compound & symmetry & case & experimental value & functional & remark & result \\
\hline
WO$_3$ (tungstic oxide) & Pbcn, #60 & +1% uniaxial strain along [100] & - & r2SCAN & - & energy relative to the unstrained cell 0.863 meV/atom; uniaxial stress, positive in tension 0.162 GPa \\
W$_{10}$AgAu & C2/m, #12 & on the lattice of Ta10AgAu & - & r2SCAN & without LO-TO splitting & highest zone-center phonon frequency 175 cm-1 \\
MgZrAuAg & F$\bar{4}$3m, #216 & - & - & PBEsol & - & bulk modulus 118 GPa \\
Mg$_2$Cd$_2$Se$_3$Te & Pm, #6 & - & - & r2SCAN & - & mean electron effective mass 0.16 m_e \\
Mg$_2$Pb$_3$S$_3$Se$_2$ & R$\bar{3}$m, #166 & +2% biaxial strain in the (10-10) plane & - & HSE06 & - & volume 25 Å³/atom \\
CaNi$_4$O$_8$ & R$\bar{3}$m, #166 & - & - & SevenNet-l3i5 (machine-learned potential) & - & lowest optical phonon at the zone centre (negative if imaginary) 117.8 cm⁻¹ \\
In$_2$Ti$_2$O$_7$ & C2/m, #12 & -1% biaxial strain in the (001) plane & - & PBEsol & - & energy relative to the unstrained cell 1.777 meV/atom; mean in-plane stress, positive in tension -2.097 GPa \\
Hf$_4$Co & I4/m, #87 & at 6 GPa & - & HSE06 & - & volume 19 Å³/atom \\
ScAuZnAl & F$\bar{4}$3m, #216 & - & - & PBEsol+SOC & - & elastic constant C44 58.90 GPa; Poisson's ratio (Hill average) 0.358; longitudinal speed of sound in a polycrystal 4.394 km/s; transverse speed of sound in a polycrystal 2.064 km/s; elastic Debye temperature 271.7 K \\
Pb$_2$TeI$_2$ & R$\bar{3}$m, #166 & - & - & rVV10 & - & formation energy -0.8 eV/atom \\
Ni$_3$PtAl$_8$ & Pm$\bar{3}$m, #221 & - & - & PBEsol+DMFT & - & largest lasting moment of a d shell in the paramagnet 0.030 μB; largest instantaneous moment of a d shell 0.932 μB; mass enhancement of the quasiparticles 1.045 \\
CoPdNi4 & Cmmm & +1.5% biaxial strain in the (001) plane & - & HISS & doubtful: the cell isn't fully relaxed & volume 13 Å³/atom \\
HfMnAu4 & C2/m & +1.5% shear strain between [010] and [100] & - & PBEsol & - & net magnetic moment 0.7 μB/atom \\
Mg$_3$ZnO$_4$ & Cmmm, #65 & +3.6% biaxial strain in the (001) plane & - & PBEsol & - & calculated smallest direct gap 2.893 eV \\
Ni$_2$Si (dinickel silicide) & Pmmn, #59 & on the lattice of Ni2Ge & unstrained Ni2Si (Pnma): plasma energy = 2.4 eV (optical) & PBEsol & - & density of states within about 0.2 eV of the Fermi level 0.427 states/eV per atom; Drude plasma energy (mean over directions) 4.065 eV; resistivity times mean free path, ρλ (mean over directions) 13.64 10⁻¹⁶ Ω m² \\
Cu$_4$As & I4/m, #87 & +2.4% uniaxial strain along [110], other dimensions held & - & r2SCAN+D3(BJ) & - & density of states within about 0.2 eV of the Fermi level 0.288 states/eV per atom; energy relative to the unstrained cell 4.126 meV/atom; uniaxial stress, positive in tension 4.252 GPa \\